Formula	System	Theory	Remark	Binding energy E<sub>b</sub> of the magnesium 2p3/2 level with respect to the vacuum level of the surface without adsorbates (calibrated to one measured line) [eV]
MgO(100) (clean surface)	surface Mg atom (bonded to 5 O, and to N of the adsorbate; 0.2 Å above the adsorbate-free surface's top heavy atom; one of 3 alike) beside intact adsorbed Zr(NMe2)4, coverage 0.71 per nm²	PBEsol ΔSCF on r²SCAN+rVV10 geometries	its lab check passed, but had no case like this; its calibration, in a metal, may not carry over	53.34
Ge(100)-(2×1), with one H on each dimer atom	Mg atom (in C5H5Mg; bonded to 5 C, and to Ge of the surface) of the adsorbed product of the step Ge-H* + MgCp2 → Ge-Mg(C5H5)* + CpH, coverage 0.78 per nm²	HSE06 ΔSCF on r²SCAN+rVV10 geometries	its lab check passed, but had no case like this; its calibration, in a metal, may not carry over; the product may have lower forms	55.38